First-principles data

When beta-Ge₃N₄ (P6₃/m, #176) is calculated with HSE06 hybrid DFT, the calculated lowest direct band-gap energy E_dir is 3.238 eV.